DFT results

Mo2 Se1 Te3, two-dimensional (2D) nanosheet, strained +3% along both in-plane axes
functional: PBE+D3(BJ)
remark: doubtful
work function Φ: 4.55 eV

YZrCl2, sheet, +2.4% biaxial strain in its plane
functional: r²SCAN
remark: doubtful
work function Φ: 4.86 eV

Re1 S1 Se3 W1, two-dimensional (2D) nanosheet, strained +3% along both in-plane axes
functional: WC
remark: doubtful
work function Φ: 4.36 eV

HfSnSe2Te2, sheet, on the lattice of HfTiSe2Te2
functional: r²SCAN+rVV10
remark: doubtful
work function Φ: 5.19 eV

Pt3 Se4 Te2, two-dimensional (2D) nanosheet, strained +1% along both in-plane axes
functional: PBEsol
remark: doubtful
work function Φ: 4.84 eV

Ni3 Te8 V1, two-dimensional (2D) nanosheet, strained +1.5% along both in-plane axes
functional: LDA
work function Φ: 4.69 eV

Ta1 Te4 W1, two-dimensional (2D) nanosheet
functional: r²SCAN
work function Φ: 4.97 eV

Nb1 S4 Sn1, two-dimensional (2D) nanosheet, uniaxial strain of +1.5% in the sheet plane, transverse to the shortest primitive vector
functional: RPBE
work function Φ: 5.62 eV

S1 Sn2 Te7 W2, two-dimensional (2D) nanosheet
functional: LDA
remark: doubtful
work function Φ: 4.94 eV

S6 Sn1 Ta1 Ti1, two-dimensional (2D) nanosheet
functional: LDA
remark: doubtful
work function Φ: 5.79 eV

Cr1 Te2, two-dimensional (2D) nanosheet
functional: RPBE
work function Φ: 4.74 eV

Ga1 In1 S1 Te2, two-dimensional (2D) nanosheet, lattice parameters set to InSbSTe2 values
functional: PBEsol
remark: doubtful
work function Φ: 5.34 eV

Se2 Ta1, two-dimensional (2D) nanosheet
functional: LDA
work function Φ: 5.64 eV

S4 V1 W1, two-dimensional (2D) nanosheet, strained -3% along both in-plane axes
functional: PBEsol
work function Φ: 5.83 eV

Br4 Fe1 Mn1, two-dimensional (2D) nanosheet, uniaxial strain of +4% in the sheet plane, transverse to the shortest primitive vector
functional: PBEsol
work function Φ: 5.24 eV

Se1 Te1 Zr1, two-dimensional (2D) nanosheet
functional: HSE06
remark: doubtful: this k-mesh is coarse for a metal
work function Φ: 4.75 eV